Computed values

Q: What does r²SCAN+rVV10 give for HCl/α-cristobalite SiO₂(101) with 4.9 F nm⁻² (adsorbed without dissociation, 0.61/nm²)?
A: The surface deformation energy is 0.01 eV, the adsorbate distortion energy is 0.00 eV, the adsorbate-slab interaction energy, excluding deformation energies is -0.24 eV, the adsorption energy contribution from nonlocal vdW correlation is -0.10 eV, the ΔZPE of adsorption is 0.03 eV and the highest adsorbate harmonic frequency is 2925 cm^-1.